| Compound | System | Functional | Remark | Initial-state O 1s core-level shift (CLS) from the mean O binding energy in the defect-free film [eV] | Initial-state ΔBE(O 1s) vs. the same atom without the defect [eV] |
|---|---|---|---|---|---|
| amorphous InGaZnO4 (cooled at 3 K/ps) | O atom (bonded to 1 In, 1 Ga and 1 Zn; to 1 In, 1 Ga and 2 Zn without the defect; 2.53 Å from the defect) at an O vacancy holding two H (charge 0; as two H on metals; the missing O was bonded to 1 In, 1 Ga and 1 Zn; nearest metals Zn at 2.1 Å, In at 2.1 Å, Zn at 2.7 Å, Ga at 3.0 Å and Ga at 3.1 Å) | r²SCAN | not checked against measurements; a learned potential made the glass; with the core hole its sign may differ | 0.23 | -0.07 |